Simulation summary

reaction Hf(NH3)Cp2Cl2* → Hf(HCl)(NH2)Cp2Cl* on Hf/N-terminated HfN(100) by harmonic transition-state theory on rev-vdW-DF2 (remark: this method missed its lab check on barriers; an adsorbate's ring lies on the surface, and has nearly left its metal; the barrier may be far too high, as the path may not begin at the reactant's lowest pose; only an estimate, as no saddle converged) => log10 k_r (s⁻¹) for the reverse reaction at 300 °C -7.2
SiI₃OC(CH₃)(CHC(CH₃)(O))* → acac* + SiI₃* on Co/Si-terminated CoSi₂(110), acac: acetylacetonate by harmonic transition-state theory on r2SCAN+rVV10//rev-vdW-DF2 (remark: the same calculation in rev-vdW-DF2 missed its lab check on barriers; a lower path, on which other bonds change too, may exist) => log10 of the reverse rate constant in s⁻¹ at 300 °C, per site at unit coverages -3.6, reactive sticking coefficient at 300 °C (log10) 0.0
the reaction SiH3CH3* → CH3* + SiH3* on Ru/Si-terminated CsCl-type RuSi(110) precovered with 3.1 PF3 per nm², 0.97 nm² cell by harmonic transition-state theory on r2SCAN+rVV10//rev-vdW-DF2 (remark: the same calculation in rev-vdW-DF2 missed its lab check on clean surfaces' barriers; the surface itself rearranges) => log10 of the reverse rate constant in s⁻¹ at 300 °C, per site at unit coverages 7.6, log10 γ (reaction probability per gas-phase collision with the surface, no blocking by the layer, 300 °C) -1.9
surface reaction N₂_ads → 2 N_ads at the Si/Ti-terminated (0001) surface of Ti₅Si₃ by harmonic transition-state theory on r2SCAN+rVV10//rev-vdW-DF2 (remark: the same calculation in rev-vdW-DF2 missed its lab check on barriers; run without spin, with rev-vdW-DF2's change with spin added; the program warned about an electronic state; an adsorbed atom has sunk below the surface) => log10 of the reverse rate constant in s⁻¹ at 300 °C, per site at unit coverages -49.1
dissociation of adsorbed CH₃CH₂OH into adsorbed CH₂CH₂OH and H on C₂H₅-precovered Ru(0001) (4.9 C₂H₅ per nm²), 1.02 nm² of surface per periodic cell by harmonic transition-state theory on RPBE//rev-vdW-DF2 (remark: the layer has a lower arrangement that the search missed; the search may have missed a lower arrangement of the layer) => log10 of the reverse rate constant in s⁻¹ at 300 °C, per site at unit coverages 6.6, log10 γ (reaction probability per gas-phase collision with the surface, no blocking by the layer, 300 °C) -21.2
reaction Ni(CH3N(CH3)CH2C(CH3)O)(dmap)* → Ni(dmap)* + CH3N(CH3)CH2C(CH3)O* on Al-terminated Ni2Al3(10-11), dmap: 1-dimethylamino-2-propoxide by harmonic transition-state theory on rev-vdW-DF2 (remark: this method missed its lab check on barriers) => log10 of the reverse rate constant in s⁻¹ at 300 °C, per site at unit coverages -3.8
acac(ads) + H₂O₂(ads) → Hacac(ads) + OOH(ads) on Cu(111), Hacac: acetylacetone (enol), acac: acetylacetonate by harmonic transition-state theory on optB88-vdW//rev-vdW-DF2 (remark: the same calculation in rev-vdW-DF2 missed its lab check on barriers) => log10 of the reverse rate constant in s⁻¹ at 300 °C, per site at unit coverages 11.9
SiH₂Cl₂* dissociating to SiHCl₂* + H* on Co/Si-terminated CoSi(100) at 0.6 iPr-dad/nm², 1.56 nm² cell, iPr-dad: 1,4-diisopropyl-1,4-diazabutadiene by harmonic transition-state theory on r2SCAN+rVV10//rev-vdW-DF2 (remark: the same calculation in rev-vdW-DF2 missed its lab check on clean surfaces' barriers; the slab's lower magnetic state isn't used) => log10 of the reverse rate constant in s⁻¹ at 300 °C, per site at unit coverages 7.8, log10 γ (reaction probability per gas-phase collision with the surface, no blocking by the layer, 300 °C) 0.0